Computed values

Crystal & Space group & Case & Method & Remark & Result & experiment \\
\hline
SnGeSi & Cm & - & DFT-r2SCAN & - & a-axis length 13.78 angstrom; unit-cell parameter b 4.160 angstrom; cell parameter along the c axis 11.82 angstrom; crystallographic density D$_x$ 4.761 g cm⁻³; avg. NN distance r$_{NN}$ 2.468 angstrom; angle between the a and c axes of the conventional cell 115.4 degrees & - \\
CrBr3 & R-3 & sheet, 2 layers & DFT-r2SCAN & - & largest atomic spin magnetic moment 3.044 μ_B & - \\
FeSe & P4/nmm & - & RPBE & doubtful: it includes the strain energy of another functional's geometry & ΔE$_f$ -0.1 eV atom⁻¹ & formation enthalpy = -75.3 kJ/mol (298 K) \\
Mo$_2$Ta$_2$W(010) slab & Fmmm & 4.6 Å film & DFT-r2SCAN & - & specific surface energy 2.9 J/m^2 & - \\